Computed values

LDA run on orthorhombic W₃MoS₆Se₂ (space group No. 44), +2% biaxial strain in the (010) plane finished: mean electron mass = 0.52 m_e
PBEsol run on R8 silicon, +2% biaxial strain in the (0001) plane, other dimensions held finished: lowest optical phonon at the zone centre (negative if imaginary) = 127.8 cm⁻¹
r2SCAN+rVV10 run on hexagonal NbReSe₄ (space group No. 187) (remark: doubtful: it includes the strain energy of another functional's geometry) finished: energy of formation = -0.58 eV/atom
GW (G0W0 from PBE) run on HfGeO4 (space group P-4m2), at 20 GPa finished: calculated band gap = 2.53 eV
PBE run on orthorhombic ordered Ge₀.₅Si₀.₅O₂ (space group No. 65), +0.75% biaxial strain in the (001) plane finished: energy relative to the unstrained cell = 1.099 meV/atom, mean in-plane stress, positive in tension = 2.856 GPa
PBEsol run on Ga2O3 (space group R-3c), on the lattice of Sc2O3 finished: hole mass (harmonic mean over directions) = 1.552 m_e
PBE+U run on orthorhombic Gd₃WB₇ (space group No. 63) finished: net moment = 0.00 μB/atom
PBE run on rock-salt zirconium carbide (space group No. 225) (remark: without LO-TO splitting) finished: top optical phonon = 417 cm-1; vs experiment: zone-centre TO phonon 13 THz (zone-centre optical mode, TO and LO not distinguished)
PET-MAD-S 1.6 (machine-learned potential) run on Y6InGaN8 (space group C2/m) finished: volume = 13.7 Å³/atom
PBEsol run on orthorhombic CoFe (space group No. 35), +4.5% biaxial strain in the (010) plane finished: lattice constant a = 2.909 Å, lattice constant b = 3.821 Å, lattice constant c = 12.36 Å, density = 8.325 g/cm³, mean distance to the nearest neighbour = 2.401 Å, shortest distance from Co to its first shell of neighbours = 2.401 Å; vs experiment: unstrained CoFe (wairauite, Pm-3m): density 8.23 g/cm³ (calculated from X-ray cell)
r2SCAN+D3(BJ) run on tetragonal aluminium phosphate (space group No. 121) finished: density = 2.882 g/cm³, mean distance to the nearest neighbour = 1.593 Å, lattice constant a = 5.399 Å, lattice constant c = 4.821 Å, mean distance from the O site to its 2 nearest neighbours = 1.683 Å; vs experiment: AlPO4 (berlinite, P3121): density 2.618 g/cm³ (calculated from X-ray cell)
PBEsol run on FePtNi2 (space group R-3m) finished: energy of formation = 0.00 eV/atom
PET-OMat-S+D3(BJ) (machine-learned potential) run on monoclinic CuGaW₂O₈ (space group No. 3) finished: volume = 11.0 Å³/atom
PET-MAD-S 1.6 (machine-learned potential) run on BaHgF4 (space group R-3m) finished: lowest optical phonon at the zone centre (negative if imaginary) = 46.63 cm⁻¹
PBEsol run on trigonal GeSi₂C₃ (space group No. 156) finished: shear modulus (Hill average) = 171.2 GPa, Young's modulus (Hill average) = 404.4 GPa, elastic constant C11 = 471.6 GPa, elastic constant C12 = 98.47 GPa, elastic constant C13 = 63.16 GPa
PBEsol run on WAsBr, isolated sheet, +1% biaxial strain in its plane (remark: doubtful) finished: density of states within about 0.2 eV of the Fermi level = 0.259 states/eV per atom